Computed values

Task: estimate the r2SCAN meta-GGA result for an O atom (bonded to 1 In and 2 Ga; 2.52 Å from the defect) at an O vacancy holding two H (charge 0; as two H on metals; the missing O was bonded to 1 In and 3 Ga; nearest metals Ga at 2.1 Å, Ga at 2.1 Å, In at 2.3 Å, Ga at 2.8 Å and In at 3.5 Å) in amorphous indium-gallium oxide (1:5 In:Ga) (remark: such values missed their lab check; a learned potential made the glass).
Answer: ¹⁷O C_Q 4.49 MHz and asymmetry ηQ of the quadrupole coupling tensor 0.47

Task: estimate the r2SCAN meta-GGA result for an O atom (bonded to 2 Ga and 1 Zn; 2.97 Å from the defect) at an O vacancy (charge 0; the missing O was bonded to 3 Ga; nearest metals Ga at 1.4 Å, Ga at 1.7 Å, Ga at 2.1 Å, Ga at 3.5 Å and Ga at 3.5 Å) in amorphous oxide with a metal composition of In:Ga:Zn = 1:3:2 (remark: such values missed their lab check; a learned potential made the glass).
Answer: ¹⁷O C_Q 5.38 MHz and asymmetry ηQ of the quadrupole coupling tensor 0.24

Q: What does r2SCAN meta-GGA give for an O atom (bonded to 4 In; 3.76 Å from the defect) at an O vacancy holding one H (charge -1; as H on metal; the missing O was bonded to 3 In; nearest metals In at 1.8 Å, In at 2.0 Å, In at 2.5 Å, Zn at 2.6 Å and In at 3.6 Å) in amorphous oxide with a metal composition of In:Ga:Zn = 3:1:1 (remark: such values missed their lab check; a learned potential made the glass; metals trap two of the electrons, and in HSE06 such forms are almost never as stable as charge +1; the sign means little, as η is near 1)?
A: The ¹⁷O C_Q is -2.97 MHz and the asymmetry ηQ of the quadrupole coupling tensor is 0.95.

Q: What does r2SCAN meta-GGA give for an O atom (bonded to 1 In, 1 Ga and 1 Zn at 1.89 to 2.18 Å) in InGaZnO4 in the amorphous state (defect-free, quenched sample 5) (remark: such values missed their lab check; a learned potential made the glass)?
A: The ¹⁷O C_Q is 3.59 MHz and the asymmetry ηQ of the quadrupole coupling tensor is 0.65.

Q: What does r2SCAN meta-GGA give for an O atom (bonded to 4 In at 2.08 to 2.41 Å) in In2O3 in the amorphous state (defect-free, quenched sample 4) (remark: such values missed their lab check; a learned potential made the glass)?
A: The ¹⁷O C_Q is -3.01 MHz and the asymmetry ηQ of the quadrupole coupling tensor is 0.34.

Q: What does r2SCAN meta-GGA give for an O atom (bonded to 1 Ga and 2 Zn; 3.83 Å from the defect) at interstitial H (charge -1; as a hydroxyl; nearest metals Zn at 2.4 Å, Zn at 2.4 Å, Zn at 2.4 Å, Ga at 2.9 Å and Zn at 2.9 Å) in amorphous Ga-Zn oxide (Ga:Zn = 1:5) (remark: such values missed their lab check; a learned potential made the glass; metals trap two of the electrons, and in HSE06 such forms are almost never as stable as charge +1)?
A: The ¹⁷O C_Q is 3.98 MHz and the asymmetry ηQ of the quadrupole coupling tensor is 0.83.

Q: What does r²SCAN with semicore states give for an O atom (bonded to 2 In and 2 Zn at 1.91 to 2.27 Å) in amorphous oxide with a metal composition of In:Ga:Zn = 2:1:3 (defect-free, quenched sample 1) (remark: such values missed their lab check; a learned potential made the glass)?
A: The ¹⁷O C_Q is -2.48 MHz.

Q: What does r2SCAN meta-GGA give for an O atom (bonded to 1 In and 3 Zn at 1.96 to 2.35 Å) in amorphous oxide with a metal composition of In:Ga:Zn = 4:1:1 (defect-free, quenched sample 3) (remark: such values missed their lab check; a learned potential made the glass)?
A: The ¹⁷O C_Q is 1.73 MHz and the asymmetry ηQ of the quadrupole coupling tensor is 0.62.

Task: estimate the LAK on r²SCAN geometries result for an O atom (bonded to 3 In; 3.94 Å from the defect) at interstitial H (charge -1; as H on metal; nearest metals In at 1.7 Å, Zn at 2.3 Å, Ga at 3.0 Å, In at 3.4 Å and In at 3.4 Å) in amorphous In-Ga-Zn oxide (In:Ga:Zn = 2:1:1) (remark: such values missed their lab check; a learned potential made the glass; usually not the lowest form at this charge).
Answer: ¹⁷O C_Q 4.01 MHz

Task: estimate the LAK on r²SCAN geometries result for an O atom (bonded to 1 Ga and 3 Zn at 1.87 to 2.14 Å) in amorphous oxide with a metal composition of In:Ga:Zn = 1:1:4 (defect-free, quenched sample 1) (remark: such values missed their lab check; a learned potential made the glass).
Answer: ¹⁷O C_Q 2.54 MHz

Task: estimate the LAK on r²SCAN geometries result for an O atom (bonded to 3 Ga and 1 Zn; 2.57 Å from the defect) at an O vacancy (charge 0; the missing O was bonded to 2 Ga and 1 Zn; nearest metals Ga at 1.5 Å, Ga at 1.6 Å, Zn at 2.0 Å, Zn at 2.7 Å and Zn at 3.6 Å) in amorphous gallium-zinc oxide (1:2 Ga:Zn) (remark: such values missed their lab check; a learned potential made the glass).
Answer: ¹⁷O C_Q -2.80 MHz

Task: estimate the LAK on r²SCAN geometries result for an O atom (bonded to 2 In and 1 Ga; 3.05 Å from the defect) at an O vacancy holding one H (charge +1; as H on metal; the missing O was bonded to 3 In and 1 Ga; nearest metals Ga at 1.8 Å, In at 2.3 Å, In at 2.4 Å, In at 2.8 Å and In at 3.7 Å) in amorphous In-Ga oxide (In:Ga = 3:1) (remark: such values missed their lab check; a learned potential made the glass).
Answer: ¹⁷O C_Q 4.48 MHz